Simulation summary

Within PBEsol+DMFT, the (110) surface of ScIrCoSn [F-43m] (6.7 Å film) is found to have a largest long-lived d-shell local moment in the paramagnetic state of 0.770 μ_B, a largest equal-time local magnetic moment of any d shell of 1.557 μ_B and a quasiparticle mass enhancement factor m*/mb of 1.645.
Within PBEsol+DMFT, Rh_Zr in cubic Zr3N4 (8.33% Rh) is found to have a largest long-lived d-shell local moment in the paramagnetic state of 0.123 μ_B and a largest equal-time local magnetic moment of any d shell of 1.259 μ_B.